Zn₄CuRh (Cmcm, #63) was studied in r2SCAN, where its states at the Fermi level per eV per atom of its element (Rh 4d) equals 0.62, its states at the Fermi level per eV per atom of its element (Cu 3d) equals 0.11 and its states at the Fermi level per eV per atom of its element (Zn 3d) equals 0.009.